First-principles data

Rb3CsTe4 (space group No. 6) was studied in WC (remark: doubtful: it includes the strain energy of another functional's geometry), where its mixing energy relative to CsTe and RbTe in the Pbam structure equals 3.738 meV/atom.
Within LDA (VWN), RbCsTe2 (space group No. 26) (remark: doubtful: it includes the strain energy of another functional's geometry) is found to have a mixing energy relative to CsTe and RbTe in the Pbam structure of 8.639 meV/atom.